Calculated properties

crystal, case, method, remark, result
"thermal ALD of RuSi on Ru/Si-terminated CsCl-type RuSi(110) from Ru(Me-amd)2(CO)2, then SiH2I2", "doses: 10 Pa for 2 s then 100 Pa for 10 s, with 5 s purges, Me-amd: N,N'-dimethylacetamidinate", a mean-field microkinetic model on optB88-vdW//rev-vdW-DF2 (worse than guessing on published processes), "this model missed its lab check; growth from the precursor alone may be false; the model has no sink for the precursor's carbon, so any that stays limits growth; some by-products' volatility is assumed; saturation is unsure, as dense layers rebuild the surface; no growth of RuSi, with solid Si3N4 favoured; that may be false, as this functional puts deposition too far uphill", net Ru GPC at 300 °C 0.00 atoms/nm²; net Si GPC at 300 °C 0.00 atoms/nm²; net Ru GPC at 400 °C 0.15 atoms/nm²; net Si GPC at 400 °C 0.22 atoms/nm²
"thermal ALD of Ru on Ru(0001) from [RuCl2(CO)3]2, then HCHO", "doses: 10 Pa for 2 s then 100 Pa for 10 s, with 5 s purges", a mean-field microkinetic model on optB88-vdW//rev-vdW-DF2 (worse than guessing on published processes), "this model missed its lab check; the model has no sink for the precursor's carbon, so any that stays limits growth; no growth of Ru; that may be false, as this functional puts deposition too far uphill", net Ru GPC at 100 °C 0.00 atoms/nm²